{"compound": "CaAuGa2", "space_group": "No. 63", "method": "r²SCAN", "quadrupole coupling size (Ga) [MHz]": 12.0, "highest NQR line (Ga) [MHz]": 6.66}
{"compound": "La3Al3Si2", "space_group": "Cmcm", "method": "r²SCAN", "energy of formation [eV per atom]": -0.64}
{"compound": "Rb3TbHo2Se6", "space_group": "No. 12", "method": "HSE", "remark": "4f levels left out", "theoretical least direct gap [eV]": 3.24}
{"compound": "KTlZnCl6", "space_group": "P312", "method": "r²SCAN+rVV10 shifted to the HSE06 gap", "refractive index at 589 nm (across c)": 1.87, "refractive index at 589 nm (along c)": 1.82}